{"compound": "C14 YOs2", "space_group": "P63/mmc", "method": "r²SCAN+SOC + Boltzmann transport", "remark": "the same calculation in r2SCAN missed its lab check; the phonons aren't converged; the lattice has imaginary phonons at 295 K in one or more functionals; the mean free path is too short for Boltzmann transport to be reliable", "phonon-limited electrical resistivity along a at 673 K [μΩ-cm]": 311, "ρph along the c axis at 673 K [μΩ-cm]": 181, "direction-averaged phonon-limited resistivity at 673 K [μΩ-cm]": 251}
{"compound": "YCoGe2", "space_group": "Cmcm", "method": "r²SCAN + Boltzmann transport", "remark": "this method missed its lab check", "phonon-limited electrical resistivity along a at 673 K [μΩ-cm]": 42.2, "phonon-limited electrical resistivity along b at 673 K [μΩ-cm]": 143, "ρph along the c axis at 673 K [μΩ-cm]": 34.0, "direction-averaged phonon-limited resistivity at 673 K [μΩ-cm]": 49.9}